Calculated properties

| Compound | System | Method | Remark | Stable charge with the Fermi level at the VBM of amorphous InGaZnO4 [e] | Stable charge with the Fermi level at the CBM of amorphous InGaZnO4 [e] |
|---|---|---|---|---|---|
| substitutional In on the Si site near the a-SiO₂/a-InGaZnO₄ interface, model 2 | at a depth of 3.0 Å in amorphous SiO₂ from interface 1, 4-fold coordinated by O | HSE06 | one site in one model; shallow levels aren't counted; a charge that is stable in HSE06 wasn't tried in r2SCAN | 1 | -1 |